Simulation summary

When the reaction SiH3CH3* → CH3* + SiH3* on Ni/Si-terminated NiSi(111) precovered with 5.2 CH3 per nm² (cell cross-section 1.16 nm^2) is calculated with RPBE//rev-vdW-DF2 (remark: the barrier may be too high, as the path starts above the reactants' lowest state; the layer rearranges into a higher form than its reference, and a lower one may exist), the reverse activation barrier from the separately adsorbed products is 1.24 eV and the transition-state level on the energy profile, with the gas-phase reactant as zero is 2.60 eV.
When HCHO* dissociation into HCO* + H* on the Mo(110) surface at an acac coverage of 2.3 nm⁻² (1.75 nm² cell, acac: acetylacetonate) is calculated with r2SCAN+rVV10//rev-vdW-DF2 (remark: the same calculation in rev-vdW-DF2 missed its lab check on clean surfaces' barriers; the layer rearranges into a higher form than its reference, and a lower one may exist; the layer has a lower arrangement that the search missed), the reverse activation barrier from the separately adsorbed products is 0.86 eV.
We ran rev-vdW-DF2 on the bond-breaking step CH3CH2I* → CH3CHI* + hydrogen adatom on ruthenium (0001) with a preadsorbed CH3 density of 5.9 nm⁻² (cell cross-section 1.02 nm^2) (remark: this method missed its lab check on clean surfaces' barriers; an adsorbed state may be short-lived; the barrier may be too high, as the path starts above the reactants' lowest state) and found that its reverse activation barrier from the separately adsorbed products is 0.74 eV.
We ran optB88-vdW//rev-vdW-DF2 on the reaction SiH3Cl* → SiH2Cl* + H* on Si-terminated Mo3Si(110) precovered with 3.7 N(CH3)2 per nm² (1.35 nm² cell) (remark: the same calculation in rev-vdW-DF2 missed its lab check on clean surfaces' barriers; the layer rearranges into a higher form than its reference, and a lower one may exist; the search may have missed a lower arrangement of the layer) and found that its reverse activation barrier from the separately adsorbed products is 0.12 eV, its transition-state level on the energy profile, with the gas-phase reactant as zero is -0.89 eV and its ETS(covered) − ETS(clean), both relative to the gas phase is 0.38 eV.